Computed values

formula; space group; case; functional; result
Ti2NiRh5; Pbam; -; r²SCAN; formation energy from the elements -0.6 eV atom⁻¹
Rb3Ca2Cl2F5; I4/mmm; -; HSE06; calculated bandgap 6.9 eV
double perovskite Sr2ScOsO6; -; 189Os Mössbauer spectrum; r²SCAN; δ(Os) relative to the ¹⁸⁹Ir source -0.16 mm/s
BaCuAuSn2; I-4m2; -; r²SCAN; "barium electric field gradient (V_zz) -0.27 ×10²¹ V/m²; η of the EFG at Ba 0.00; size of the Ba NMR quadrupolar coupling C_Q 1.56 MHz; highest pure quadrupole resonance frequency of barium 0.779 MHz; copper electric field gradient (V_zz) -1.02 ×10²¹ V/m²; η of the EFG at Cu 0.00"
CuCNH2S2; P212121; -; r²SCAN; "mean net atomic charge of Cu from Bader analysis 0.52 e; mean net atomic charge of C from Bader analysis 0.28 e; mean net atomic charge of N from Bader analysis -1.28 e; mean net atomic charge of H from Bader analysis 0.47 e; mean net atomic charge of S from Bader analysis -0.23 e"
Sr2IrInC; P4/mmm; -; r²SCAN; density of states at the Fermi energy including spin-orbit interaction 0.40 per eV per atom
YCoZn4; F-43m; -; r²SCAN; magnetic moment 0.0 μB per atom
La3NiAlS7; P63; -; r²SCAN; effective mass of electrons 6.30 m_e
Y2MnAl3; R-3m; -; r²SCAN; "average QTAIM atomic volume of Y 17.1 Å³; average QTAIM atomic volume of Mn 20.9 Å³; average QTAIM atomic volume of Al 21.9 Å³"
Y3Cu5Al6; Pmmn; -; r²SCAN; ρλ along the worst axis 53.0 ×10⁻¹⁶ Ω m²
Na2(NH3)2B12H12; P-3m1; -; r2SCAN+rVV10; volume 9 Å³ per atom
Ba3Sr3Au4; Amm2; -; r²SCAN; "C11 42.9 GPa; C12 25.4 GPa; C13 23.7 GPa; C22 43.3 GPa; C23 18.3 GPa; C33 40.1 GPa"
CaEuNBr; R3m; -; r2SCAN shifted to the HSE06 gap; "calculated absorption onset energy minus bandgap 0.06 eV; direct absorption onset at α = 10 μm⁻¹ 1.58 eV; optical absorption coefficient for vertical transitions at a wavelength of 589 nm 26 per μm; ideal solar cell efficiency for a 0.5 μm thick absorber with direct absorption only 30.3 %"
PrTbYb2S6; P21/m; -; r2SCAN+rVV10; "orbital-resolved DOS at E_F for Pr 5d (eV⁻¹ per Pr atom) 0.030; orbital-resolved DOS at E_F for Tb 5d (eV⁻¹ per Tb atom) 0.025; orbital-resolved DOS at E_F for Yb 5d (eV⁻¹ per Yb atom) 0.026; orbital-resolved DOS at E_F for Yb 4f (eV⁻¹ per Yb atom) 1.81; orbital-resolved DOS at E_F for S 3p (eV⁻¹ per S atom) 0.18"
Mg5Al2; C2/m; -; r²SCAN; ρλ along the worst axis 12.1 ×10⁻¹⁶ Ω m²
La2RhIrIn4; Amm2; -; r²SCAN; "C44 13.1 GPa; C55 44.7 GPa; C66 63.7 GPa"